DFT-r2SCAN run on LaLuY2O6 [Cm] (remark: doubtful: the cell and its end members may not have kept one structure) finished: enthalpy of mixing ΔH_mix from the C2/m end members LaYO3 and LuYO3 = 8.273 meV atom⁻¹